- ordered CdTe0.25S1.75(11-23) slab in R3: r²SCAN+rVV10 surface energy 0.58 J/m2
- Ga(OH)2F in P21/c, (001) surface: band alignment (HSE06, as a correction to r²SCAN+rVV10) limiting barrier from InP by HSE06 2.17 eV, barrier for holes from InP by HSE06 at the most stable face 2.55 eV, barrier for electrons from InP by HSE06 at the most stable face 2.17 eV
- Ir2Ga2Al in I4/mmm: r2SCAN meta-GGA (remark: the magnetic order is undecided) net moment 0.16 μB/atom
- wurtzite-derived BeSiN2(0 1 0) slab: r2SCAN meta-GGA surface energy 2.57 J/m2